First-principles data

rev-vdW-DF2 predicts that B in place of one Mo atom 0.7 Å below the stepped Mo(321) surface (remark: this method missed its lab check on pure metals) has a ΔE for host + BH₃(g) → host with B in place of one Mo + 3/2 H₂(g) + Mo(s) of -0.47 eV and an energy of the impurity at this site relative to the same kind of site 4.0 Å deep (negative means more stable here) of -1.36 eV.
BEEF-vdW on rescaled rev-vdW-DF2 geometries predicts that Al-terminated Al₃Ti(110) with one Ti atom 4.0 Å below the surface replaced by Zn (remark: the same calculation in rev-vdW-DF2 missed its lab check on pure metals) has a substitutional energy of Zn at the Ti site (μ_Zn and μ_Ti from the pure solids) of 1.76 eV.
r2SCAN+rVV10 on rescaled rev-vdW-DF2 geometries gives one H atom filling a single Si vacancy in the uppermost plane of the Ni/Si-terminated NiSi (111) facet (axes b < a < c, H sits at the side of the vacancy, whose formation is included) (remark: the same calculation in rev-vdW-DF2 missed its lab check on pure metals) a substitution energy (H taken from gaseous ½ H2, Si returned to solid Si) of 0.65 eV and an energy of the impurity at this site relative to the same kind of site 4.9 Å deep (negative means more stable here) of -0.97 eV.
RPBE on rescaled rev-vdW-DF2 geometries predicts that a tetragonal WSi₂(112) slab with one atom of its terminating Si plane replaced by Ni (remark: the same calculation in rev-vdW-DF2 missed its lab check on pure metals; metastable, as the impurity lies lower away from the site) has a ΔE_subst with ferromagnetic Ni(s) as source and Si(s) as sink of 0.50 eV and an energy of the impurity at this site relative to the same kind of site 4.4 Å deep (negative means more stable here) of -0.90 eV.
rev-vdW-DF2 predicts that Al-terminated RuAl(100) with one Ru atom 4.3 Å below the surface replaced by Cl (remark: this method missed its lab check on pure metals) has a substitution energy ΔE_sub (Cl source: HCl gas minus 0.5 H₂, Ru sink: solid Ru) of 3.20 eV.
rev-vdW-DF2 gives Si-terminated Mo₃Si(110) with one Si atom in the surface plane replaced by Al (remark: this method missed its lab check on pure metals) a substitutional energy of Al at the Si site (μ_Al and μ_Si from the pure solids) of 0.54 eV and an energy of the impurity at this site relative to the same kind of site 3.2 Å deep (negative means more stable here) of 0.30 eV.
r2SCAN+rVV10 on rescaled rev-vdW-DF2 geometries predicts that C substituting for one Cu atom at a depth of 1.0 Å in Al-terminated θ-CuAl₂(001) (C moves off-site on relaxation) (remark: the same calculation in rev-vdW-DF2 missed its lab check on pure metals) has an energy cost of replacing one copper atom by carbon, relative to gaseous CH₄ less 2 H₂ and to solid copper of 2.62 eV and an energy of the impurity at this site relative to the same kind of site 3.5 Å deep (negative means more stable here) of -1.17 eV.
BEEF-vdW on rescaled rev-vdW-DF2 geometries predicts that Si-terminated CoSi₂(111) with one Co atom 0.7 Å below the surface replaced by Cl (remark: the same calculation in rev-vdW-DF2 missed its lab check on pure metals; the thin clean slab is slightly more stable with its upper planes slid; metastable, as the impurity lies over 1 eV lower away from the site) has a substitutional defect formation energy E_f (Cl source: gaseous HCl − ½ H₂, Co sink: ferromagnetic solid Co) of 3.02 eV and an energy of the impurity at this site relative to the same kind of site 3.8 Å deep (negative means more stable here) of -1.04 eV.